the SiBrI + F⁻ channel of DEA to gaseous SiFBrI was studied in PBE0-D3(BJ)//ωB97X-D3(BJ) (remark: not checked against measurements), where its thermodynamic threshold (T = 0 K) equals 1.44 eV.

the gas-phase dissociative electron attachment e⁻ + InMe(iPr) → InMe + iPr⁻ was studied in B2GP-PLYP-D3(BJ)//ωB97X-D3(BJ) (remark: not checked against measurements), where its thermodynamic threshold (T = 0 K) equals 1.02 eV.

Within r2SCAN-D4//ωB97X-D3(BJ), the gas-phase dissociative electron attachment e⁻ + SeO2F → SeO2 + F⁻ (remark: not checked against measurements) is found to have a thermodynamic threshold (T = 0 K) of -1.22 eV.

Within PBE0-D3(BJ)//ωB97X-D3(BJ), dissociative ionization of gaseous Cr(PF3) to Cr + PF3⁺ + 2 e⁻ by electron impact (remark: not checked against measurements) is found to have a thermodynamic threshold (T = 0 K) of 11.29 eV.

ion-pair production in the gas phase (e + BClI2 → BClI⁺ + I⁻ + e) was studied in PBE0-D3(BJ)//ωB97X-D3(BJ) (remark: not checked against measurements), where its thermodynamic threshold (T = 0 K) equals 7.52 eV.

Within B2GP-PLYP-D3(BJ)//ωB97X-D3(BJ), the gas-phase dissociative ionization e⁻ + Cu(NH2)(acac) → Cu(NH2) + acac⁺ (rearranged) + 2 e⁻ (acac: acetylacetonato) (remark: not checked against measurements) is found to have a thermodynamic threshold (T = 0 K) of 10.97 eV.

Within CCSD(T)//ωB97X-D3(BJ), the gas-phase dissociative ionization e⁻ + AsH2(tBu) → AsH2⁺ + tBu + 2 e⁻ (remark: not checked against measurements) is found to have a thermodynamic threshold (T = 0 K) of 11.78 eV.

the gas-phase dissociative ionization e⁻ + Zn(dmae) → Zn⁺ + dmae + 2 e⁻ (dmae: 2-dimethylaminoethoxo) was studied in PBE0-D3(BJ)//ωB97X-D3(BJ) (remark: not checked against measurements), where its thermodynamic threshold (T = 0 K) equals 10.83 eV.

the gas-phase dissociative electron attachment e⁻ + WF6(PMe3) → WF5(PMe3) + F⁻ was studied in B2GP-PLYP-D3(BJ)//ωB97X-D3(BJ) (remark: not checked against measurements), where its thermodynamic threshold (T = 0 K) equals 0.60 eV.

Within CCSD(T)//ωB97X-D3(BJ), the gas-phase dissociative electron attachment e⁻ + SbClBr → SbBr⁻ + Cl (remark: not checked against measurements) is found to have a thermodynamic threshold (T = 0 K) of 1.53 eV.

Within ωB97M-V//ωB97X-D3(BJ), dissociative electron attachment to gas-phase HfCl3(NCO) yielding HfCl2(NCO)⁻ + Cl (remark: not checked against measurements) is found to have a thermodynamic threshold (T = 0 K) of 3.91 eV.

ion-pair production in the gas phase (e + ZrOCl2 → ZrCl2⁺ + O⁻ + e) was studied in B2GP-PLYP-D3(BJ)//ωB97X-D3(BJ) (remark: not checked against measurements), where its thermodynamic threshold (T = 0 K) equals 13.55 eV.

the gas-phase dissociative electron attachment e⁻ + ZrMeF3 → ZrMeF2 + F⁻ was studied in ωB97M-V//ωB97X-D3(BJ) (remark: not checked against measurements), where its thermodynamic threshold (T = 0 K) equals 3.52 eV.

Within r2SCAN-D4//ωB97X-D3(BJ), the gas-phase dissociative electron attachment e⁻ + InH(NEtMe) → In(NEtMe) + H⁻ (remark: not checked against measurements) is found to have a thermodynamic threshold (T = 0 K) of 0.50 eV.

Within ωB97M-V//ωB97X-D3(BJ), the gas-phase ion-pair formation e⁻ + ZrCl3(StBu) → ZrCl2(StBu)⁺ + Cl⁻ + e⁻ (remark: not checked against measurements) is found to have a thermodynamic threshold (T = 0 K) of 7.99 eV.

the SiH(AsH3) + H⁻ channel of DEA to gaseous SiH2(AsH3) was studied in PBE0-D3(BJ)//ωB97X-D3(BJ) (remark: not checked against measurements), where its thermodynamic threshold (T = 0 K) equals 2.48 eV.